rhombohedral Mg₃Rh₄Si in R-3m
functional: DFT-r2SCAN
NN Rh–Si separation: 2.47 Å
NN Mg–Rh separation: 2.56 Å

MoO3 in P-1
functional: DFT-r2SCAN
NN Mo–O separation: 1.72 Å

rhombohedral potassium hexafluoroarsenate (KAsF₆) in R-3m
functional: DFT-r2SCAN
NN As–F separation: 1.74 Å
NN K–F separation: 2.85 Å

monoclinic Li₄CrF₆ in P2₁/c
functional: r2SCAN+U
NN Li–F separation: 1.88 Å
NN Cr–F separation: 2.00 Å

orthorhombic SrCu₂Se₂ in Fddd
functional: DFT-r2SCAN
NN Cu–Se separation: 2.44 Å
NN Sr–Se separation: 3.06 Å

cubic CaSc₂S₄ in Fd-3m
functional: DFT-r2SCAN
NN Sc–S separation: 2.61 Å
NN Ca–S separation: 2.66 Å

monoclinic ScRe₂O₆ in P2₁/c
functional: DFT-r2SCAN
NN Re–O separation: 1.94 Å
NN Sc–O separation: 2.10 Å

tetragonal RbAgF₄ in I4/mcm
functional: DFT-r2SCAN
NN Ag–F separation: 1.92 Å
NN Rb–F separation: 2.83 Å

triclinic C₁₅H₁₈FeLiN in P-1
functional: r2SCAN+rVV10
NN C–H separation: 1.08 Å
first-neighbor distance r(C–C): 1.43 Å
NN C–N separation: 1.46 Å
NN Fe–C separation: 1.99 Å
NN Li–N separation: 2.06 Å

tetragonal NbNi₁₄Ge in P4/mmm
functional: DFT-r2SCAN
first-neighbor distance r(Ni–Ni): 2.45 Å
NN Nb–Ni separation: 2.51 Å
NN Ni–Ge separation: 2.51 Å

orthorhombic Mn₂Ni₃Pt₃ in Pmmm
functional: DFT-r2SCAN
NN Mn–Ni separation: 2.59 Å
NN Ni–Pt separation: 2.59 Å

Sr6NiIn2 in P21/c
functional: DFT-r2SCAN
NN Sr–Ni separation: 2.84 Å
NN Sr–In separation: 3.50 Å